First-principles data

Pt3Pd3Nb2 [Pmmm]; HSE06 hybrid DFT; calculated band gap: 0.00 eV
ScCs3F6 [Fm-3m]; DD-PBE0; calculated band gap: 11.02 eV
Ga2B2N3Sb [P3m1], on the lattice of Ga2B2N3As; r2SCAN meta-GGA; calculated band gap: 0.00 eV
wurtzite ZnSe [P6_3mc], -0.75% uniaxial strain along [1-100]; GLLB-SC; calculated band gap: 2.21 eV [measured: unstrained ZnSe (wurtzite, P63mc): band gap = 2.8 eV (0 K, direct)]